DFT results

Q: What does PBEsol on r2SCAN geometries give for Os impurity in trinickel silicide (Pm-3m, No. 221) (rich limits set by the pure elements or spontaneous vacancies, ignoring other compounds) (remark: the same calculation in r2SCAN missed its lab check)?
A: The equilibrium activation energy of diffusion by Ni vacancies, from its most stable site (Ni-rich) is 3.04 eV and the equilibrium activation energy of diffusion by Ni vacancies, from its most stable site (Si-rich) is 2.19 eV.